Calculated properties

Formula & Symmetry & Case & Functional & Remark & Result & measured \\
\hline
Hg4Cd2Se3S3 & P1 & - & BLYP+D3 & doubtful: it includes the strain energy of another functional's geometry & ΔE_f -0.55 eV/atom & - \\
DyTi2In3Ga & Fmm2 & - & DFT-PBEsol & - & magnetic moment 0.66 Bohr magnetons per atom & - \\
Ga5ZnAg6 & C2/m & - & DFT (r2SCAN) & - & shortest interatomic contact 2.787 Å & - \\
PtCo & - & (10-10)-oriented film, ~9 Å thick & DFT (r2SCAN) & - & magnetic moment 1.20 Bohr magnetons per atom & - \\
stannite SnHgCu2Se4 & - & Bi substituting for Sn, on 1 of 5 sublattice sites & hybrid DFT (HSE06) & - & calculated largest gap near E_F 0.615 eV; calculated gap between the highest occupied and lowest unoccupied levels 0.000 eV & undoped SnHgCu2Se4 (tetragonal, I-42m): band gap = 0.17 eV \\
ordered Na0.25Li0.75H3Si2O6 & P1 & - & MACE-MPA-0 (machine-learned potential) & - & S-wave velocity of the polycrystalline material 3.525 km/s; Debye temperature Θ_D from the average sound velocity 524.0 K & - \\
HfGeSi2O8 & Immm & neutral O monovacancy (next to 2 Si), vs. pure elements, 36 atoms/cell & DFT-PBEsol & - & defect formation energy 6.10 eV & - \\
Rh4LaMg & F-43m & neutral La monovacancy, 24-atom host supercell & DFT-PBEsol & - & D(E) averaged from about 0.4 eV below to about 0.4 eV above E_F 1.127 states/eV per atom & - \\
CaSi2O5 & P-1 & V substituting for Si (site 5 of 5), 1 in 8 & r²SCAN+rVV10 & - & energy of substitution 2.03 eV & - \\
La2IrRh3Ga4 & C222 & - & hybrid DFT (HSE06) & - & D(E) averaged from about 0.4 eV below to about 0.4 eV above E_F 0.410 states/eV per atom & - \\
InAt3 & C2/m & - & r²SCAN+D3(BJ) & doubtful & electron effective mass 0.67 m₀ & - \\
MoTiC & R3m & N substituting for C (site 2 of 2), on 1 of 8 sublattice sites & DFT (r2SCAN) & - & D(E) averaged from about 0.4 eV below to about 0.4 eV above E_F 0.672 states/eV per atom & - \\
TiPdSi & Pnma & In substituting for Si, 1 in 8 & DFT (r2SCAN) & - & unit-cell parameter a 6.372 Å; b-axis lattice constant 3.811 Å; c 7.476 Å; average distance from the dopant site to its 9 nearest neighbors 2.723 Å; relative variation of the volume per atom 2.929 % & - \\
ZnCuScMg & F-43m & neutral Mg-on-Cu antisite, vs. pure elements, 32 atoms/cell & SOGGA & doubtful: it includes the strain energy of another functional's geometry & defect formation energy 0.43 eV & - \\
L12 TiAl3 & Pm-3m & In substituting for Ti, 1 in 8 & DFT-PBEsol & - & energy of substitution 2.85 eV & - \\
CaTi2Ir3 & P4/mmm & - & mBEEF & - & D(E) averaged from about 0.2 eV below to about 0.2 eV above E_F 0.498 states/eV per atom & - \\
(110)-oriented IrTaSi surface & Pnma & film thickness 9.7 Å & DFT (r2SCAN) & - & D(E) averaged from about 0.2 eV below to about 0.2 eV above E_F 0.529 states/eV per atom & - \\
(11-20)-oriented AgBaSi surface & P63/mmc & film thickness 8.7 Å & MS0 & - & calculated E_gap 0.00 eV & - \\
In2Au3PdCa2 & P3m1 & Ba substituting for Ca (14-fold site), on 1 of 8 sublattice sites & hybrid DFT (HSE06) & - & D(E) averaged from about 0.4 eV below to about 0.4 eV above E_F 0.366 states/eV per atom & - \\
(11-20)-oriented KClF2 surface & R-3m & film thickness 8.6 Å & hybrid DFT (HSE06) & - & surface energy per unit area 0.15 J m⁻² & - \\
Al3Zr12Mg & P4/mmm & Sn substituting for Al (site 1 of 2), on 1 of 6 sublattice sites & DFT (r2SCAN) & - & unit-cell parameter a 4.419 Å; c 17.60 Å; average distance from the dopant site to its 12 nearest neighbors 3.138 Å; relative variation of the volume per atom 0.813 % & - \\
(110)-oriented AgPd3Ti2 surface & P4/mmm & film thickness 8.0 Å & hybrid DFT (HSE06) & doubtful: it includes the strain energy of another functional's geometry & surface energy per unit area 1.59 J m⁻² & - \\
Tl2RbF7 & Cmmm & - & DFT (r2SCAN) & doubtful & orientationally averaged effective hole mass (harmonic average) 2.814 m₀ & - \\
SnPbSeTe & Pmm2 & - & DFT-PBEsol & - & ΔE_f -0.39 eV/atom & - \\
Ni2FeAlC & P4/mmm & - & PBEsol+DMFT & - & largest persistent d-electron local moment in the paramagnet 0.721 μ_B; largest instantaneous d-electron local moment 1.822 μ_B; QP mass enhancement 1.944 & - \\
Pd5NiCo6Fe3 & Cm & - & DFT (r2SCAN) & - & magnetic moment 1.50 Bohr magnetons per atom & - \\
GeS2 (germanium disulfide) & I-42d & Au substituting for Ge, on 1 of 10 sublattice sites & N12 & doubtful: it includes the strain energy of another functional's geometry & energy of substitution 3.47 eV & - \\
ordered Sr0.75Ca0.25Se & Pm-3m & Ag substituting for Sr, on 1 of 12 sublattice sites & hybrid DFT (HSE06) & doubtful: the moment doesn't fit the electron count, so bands are partly filled on this k-mesh & calculated largest gap near E_F 2.622 eV; calculated gap between the highest occupied and lowest unoccupied levels 0.000 eV; net spin magnetisation per cell 0.524 μ_B; maximum local spin moment 0.081 μ_B & - \\
ZnAu2MgBa & - & (100)-oriented film, ~9 Å thick & DFT (r2SCAN) & - & D(E) averaged from about 0.2 eV below to about 0.2 eV above E_F 0.497 states/eV per atom & - \\
GaNa2BO4 & I-4 & - & TASK & - & orientationally averaged effective hole mass (harmonic average) 2.910 m₀ & - \\
(11-20)-oriented Al3Pt4Sc surface & R-3m & film thickness 6.4 Å & HSE12s & - & D(E) averaged from about 0.2 eV below to about 0.2 eV above E_F 0.372 states/eV per atom & - \\
AlB2-type tantalum diboride & P6/mmm & P substituting for B, on 1 of 16 sublattice sites & rMS-RPBEl & - & D(E) averaged from about 0.4 eV below to about 0.4 eV above E_F 0.342 states/eV per atom & - \\